r²SCAN+DMFT at 600 K, paramagnetic run on Sr5Ti5O13 [No. 2] finished: equal-time local moment from DMFT = 1.375 Bohr magnetons, DMFT persistent local moment = 0.67 Bohr magnetons, DMFT spectral gap in the paramagnetic state = 0.0 eV